DFT results

cubic GaAs (F4̄3m), P_Ga at the Ga core of the 30° Shockley partial dislocation, Burgers vector 1/6⟨112⟩, line along ⟨110⟩, glide plane (111), core structure: glide set, with its core atoms paired along the line, one defect per 16.0 Å of line; DFT (r2SCAN) (remark: not checked against measurements; includes the potential of a charged line, which depends on the cell); (+2/+1) transition level above the bulk valence band maximum for the defect at the dislocation core 0.62 eV; (+1/0) transition level above the bulk valence band maximum for the defect at the dislocation core 0.77 eV